With HSE06, we obtain for GaAlN2 in P-4m2 (at 5 GPa) a theoretical E_g^dir of 4.266 eV. With HSE06, we obtain for La3Mg2Ga in P-3m1 (on the lattice of La3In2Ga) a theoretical band gap of 0.00 eV. With HSE06, we obtain for Sn₂SiGe₅ in Cm (ε_biax = +1% in the (001) plane) a theoretical E_g^dir of 0.367 eV, an E_strain of 2.192 meV per atom and an average of the two in-plane principal stresses (tension taken as positive) of 1.412 GPa. Calculations on Cu₂Si in P6̄2m with PBEsol yield a bulk modulus B_0 of 157 GPa.